Simulation summary

* ordered ZnTe₀.₇₅S₀.₂₅ [P4̄3m], copper incorporated on the zinc sublattice, x_Cu = 6.25%: PBE lattice parameter along the a axis 5.981 Å, ⟨dNN⟩ (dopant site, 4-fold coordination) 2.533 Å, relative change in mean atomic volume -1.033 %